Simulation summary

Q: What does PBEsol give for neutral scandium on the iridium site in Ge2Ir3Sc3Si (P31m, trigonal) (supercell size: 27 atoms)?
A: The N(E) within ~0.4 eV of E_F is 0.332 states/eV per atom.

Q: What does LDA (VWN) give for 2H-Au (remark: doubtful)?
A: The N(E) within ~0.4 eV of E_F is 0.328 states/eV per atom.

Q: What does r2SCAN give for a barium atom occupying a rubidium lattice site in Cl4F2PdRb2 (C2/m, monoclinic) (site fraction 1/8)?
A: The lattice parameter along the a axis is 11.67 Å, the unit-cell parameter b is 6.770 Å, the cell parameter along the c axis is 6.915 Å, the mean distance between the dopant and the closest atom is 2.680 Å and the per-atom volume change ΔV/V_0 is -2.131 %.

Q: What does PBEsol give for a (11-20)-oriented C2GaGeV4 surface (P-6m2, hexagonal) (d_slab = 4.4 Å)?
A: The calculated energy band gap is 0.00 eV.

Q: What does r2SCAN+SOC give for Mg2Pd9W (P4/mmm, tetragonal)?
A: The N(E) within ~0.4 eV of E_F is 0.622 states/eV per atom.

Task: estimate the r2SCAN+D3(BJ) result for a sheet of At2Br (C2, monoclinic) (layer count 4).
Answer: mean nearest-neighbour (NN) spacing 2.859 Å, height difference Δz between the highest and lowest atoms 14.52 Å and avg. interlayer spacing 3.888 Å

Task: estimate the WC result for Ni4Pd3Pt (I4/mmm, tetragonal).
Answer: magnetization M 0.53 μB/atom

Q: What does HSE06 give for the (010) surface of Ca3Zn2Si4 (C2/m) (6.1 Å film)?
A: The calculated energy band gap is 0.00 eV.

Task: estimate the BEEF-vdW result for a (010)-oriented In2IrLa surface (Cmcm, orthorhombic) (d_slab = 10.2 Å).
Answer: work function 3.34 eV

Q: What does r2SCAN+SOC give for a tin atom occupying a niobium lattice site in Nb3Te4 (P63/m, hexagonal) (site fraction 1/12)?
A: The N(E) within ~0.4 eV of E_F is 0.422 states/eV per atom.

Q: What does HSE03 give for the (010) surface of Cd4ZnS3Se2 (Cm) (8.2 Å film)?
A: The electron affinity χ is 3.95 eV.

Task: estimate the SOGGA11 result for Br6DyLiRb2 (P4/mmm, tetragonal).
Answer: highest spin moment of any atom 4.727 μ_B

Task: estimate the HSE06 result for an oxygen atom occupying a nitrogen lattice site in N4YZr4 (I4/m, tetragonal) (site fraction 1/16).
Answer: energy of substitution -1.38 eV

Task: estimate the r2SCAN+SOC result for a (10-10)-oriented Mg3Pd2PtY3 surface (P-62m, hexagonal) (d_slab = 12.6 Å).
Answer: work function 3.11 eV

Q: What does HSE06 give for a neutral niobium vacancy in Al2NbTi (P4/mmm, tetragonal) (supercell size: 32 atoms)?
A: The N(E) within ~0.4 eV of E_F is 0.468 states/eV per atom.

Task: estimate the r2SCAN result for La3BiS2 (P-3m1).
Answer: formation energy per atom -2.02 eV atom⁻¹